Task: estimate the PBEsol result for Ca2Ag in I4/mmm (remark: without LO-TO splitting).
Answer: top zone-centre optical mode 176 cm⁻¹

Q: What does PBEsol give for rhombohedral Mg₄Ag₃Sn in R3̄m, No. 166 (remark: without LO-TO splitting)?
A: The top zone-centre optical mode is 237 cm⁻¹.

Task: estimate the PBEsol result for BeHgZn3Te5 in Imm2 (remark: without LO-TO splitting).
Answer: top zone-centre optical mode 449 cm⁻¹

Q: What does PBEsol give for tetragonal Na₂CdTiO₄ in I4̄, No. 82 (remark: without LO-TO splitting)?
A: The top zone-centre optical mode is 732 cm⁻¹.

Q: What does SevenNet-0 (machine-learned potential) give for hexagonal Mg₃Y₂Cu in P6₃/mmc, No. 194 (remark: without LO-TO splitting)?
A: The top zone-centre optical mode is 259 cm⁻¹.

Q: What does PET-OMat-S (machine-learned potential) give for tetragonal SrNiGeN in P4/nmm, No. 129 (remark: without LO-TO splitting)?
A: The top zone-centre optical mode is 726 cm⁻¹.

Task: estimate the PBEsol result for monoclinic LaScNiS₃ in P2₁/m, No. 11 (remark: without LO-TO splitting).
Answer: top zone-centre optical mode 345 cm⁻¹

Q: What does SevenNet-l3i5+D3(BJ) (machine-learned potential) give for WMoS2Se2 in C2/m (remark: without LO-TO splitting)?
A: The top zone-centre optical mode is 424 cm⁻¹.